r2SCAN predicts that the tetragonal Mg3TiNi4(110) surface (space group #123) (d_slab = 10.5 Å) has a mean nearest-neighbor separation of 2.516 Å, a slab thickness d between the centres of the outermost atoms of 8.732 Å and a minimum nearest-neighbour distance of 2.344 Å.
HSE06 predicts that the tetragonal La2FeAlO6(100) surface (space group #87) (d_slab = 10.8 Å) (remark: not the ground state) has a mean nearest-neighbor separation of 1.990 Å, a slab thickness d between the centres of the outermost atoms of 10.15 Å and a minimum nearest-neighbour distance of 1.808 Å.
HSE06 predicts that the tetragonal CaLa2ThN4(100) surface (space group #139) (d_slab = 12.8 Å) has a mean nearest-neighbor separation of 2.431 Å, a slab thickness d between the centres of the outermost atoms of 10.30 Å and a minimum nearest-neighbour distance of 2.346 Å.
r2SCAN gives the (100) surface of MgY2Cu2 (space group P4/mbm) (3.8 Å film) a mean nearest-neighbor separation of 2.735 Å, a slab thickness d between the centres of the outermost atoms of 2.583 Å and a minimum nearest-neighbour distance of 2.722 Å.
r2SCAN predicts that the hexagonal Hf4ZnAlN2(11-20) surface (space group #187) (d_slab = 8.0 Å) has a mean nearest-neighbor separation of 2.270 Å, a slab thickness d between the centres of the outermost atoms of 6.406 Å and a minimum nearest-neighbour distance of 2.074 Å.
r2SCAN gives the trigonal BaLa2Co(10-10) surface (space group #164) (d_slab = 10.5 Å) a mean nearest-neighbor separation of 2.832 Å, a slab thickness d between the centres of the outermost atoms of 9.786 Å and a minimum nearest-neighbour distance of 2.532 Å.
r2SCAN predicts that the (11-20) surface of InSnSb (space group P3m1) (6.4 Å film) has a mean nearest-neighbor separation of 2.946 Å, a slab thickness d between the centres of the outermost atoms of 4.568 Å and a minimum nearest-neighbour distance of 2.900 Å.
r2SCAN predicts that the tetragonal ordered HgS0.5Se0.5(110) surface (space group #122) (d_slab = 12.7 Å) has a mean nearest-neighbor separation of 2.532 Å, a slab thickness d between the centres of the outermost atoms of 11.18 Å and a minimum nearest-neighbour distance of 2.490 Å.
PBEsol gives the triclinic CsTiSeS2(110) surface (space group #2) (d_slab = 10.3 Å) a mean nearest-neighbor separation of 2.498 Å, a slab thickness d between the centres of the outermost atoms of 9.596 Å and a minimum nearest-neighbour distance of 2.124 Å.
r2SCAN gives the cubic VNi2Al(110) surface (space group #225) (d_slab = 10.1 Å) a mean nearest-neighbor separation of 2.415 Å, a slab thickness d between the centres of the outermost atoms of 8.278 Å and a minimum nearest-neighbour distance of 2.367 Å.
HSE06+D3 gives a 2D slab of monoclinic NaAlP2Se6 (space group #5) (3 layers thick) a mean nearest-neighbor separation of 2.310 Å, a distance between the outermost atomic planes of 17.24 Å and a mean interlayer distance of 6.903 Å.
r2SCAN predicts that the rhombohedral Ca2RhAl(11-20) surface (space group #160) (d_slab = 8.4 Å) has a mean nearest-neighbor separation of 2.654 Å, a slab thickness d between the centres of the outermost atoms of 6.541 Å and a minimum nearest-neighbour distance of 2.340 Å.
r2SCAN gives the rhombohedral NaCd4P3(11-20) surface (space group #166) (d_slab = 8.6 Å) a mean nearest-neighbor separation of 2.593 Å, a slab thickness d between the centres of the outermost atoms of 7.141 Å and a minimum nearest-neighbour distance of 2.461 Å.
r2SCAN gives the (101) surface of ScGe (space group I41/amd) (7.6 Å film) a mean nearest-neighbor separation of 2.663 Å, a slab thickness d between the centres of the outermost atoms of 6.427 Å and a minimum nearest-neighbour distance of 2.534 Å.
r2SCAN predicts that the orthorhombic Y4ZnGa3(100) surface (space group #44) (d_slab = 7.9 Å) has a mean nearest-neighbor separation of 2.790 Å, a slab thickness d between the centres of the outermost atoms of 6.289 Å and a minimum nearest-neighbour distance of 2.552 Å.
HSE06 gives the tetragonal Cu2ZnCl4(101) surface (space group #121) (d_slab = 14.2 Å) a mean nearest-neighbor separation of 2.285 Å, a slab thickness d between the centres of the outermost atoms of 13.45 Å and a minimum nearest-neighbour distance of 2.231 Å.